## bare Si0.5Ge0.5(100), with buckled dimers (p(2×2)), surface Ge atom (bonded to 2 Si and Ge, and to Hf of the adsorbate; 0.2 Å below the adsorbate-free surface's top heavy atom; one of 2 alike) beside intact adsorbed HfCl4, coverage 0.82 per nm²
PBEsol ΔSCF on r²SCAN+rVV10 geometries results
remark: its lab check passed, but had no case like this; one random arrangement of the alloy; a 3p hole stands in for the 3d one
BE(Ge 3d5/2) relative to E$_{vac}$ of the surface prior to adsorption (single-line experimental calibration): 33.50 eV
Ge 3d5/2 chemical shift referenced to the substrate's own Ge 3d5/2 line: -0.42 eV

## bare Ge(100) p(2×2) surface with tilted dimers, surface Ge atom (bonded to 3 Ge, and to C of the adsorbate; 0.4 Å below the adsorbate-free surface's top heavy atom) beside intact adsorbed dicobalt hexacarbonyl tert-butylacetylene, coverage 0.78 per nm²
HSE06 ΔSCF on r²SCAN+rVV10 geometries results
remark: its lab check passed, but had no case like this; partly dissociated, with a bond stretched by over 18%; a 3p hole stands in for the 3d one
BE(Ge 3d5/2) relative to E$_{vac}$ of the surface prior to adsorption (single-line experimental calibration): 33.70 eV
Ge 3d5/2 chemical shift referenced to the substrate's own Ge 3d5/2 line: -0.12 eV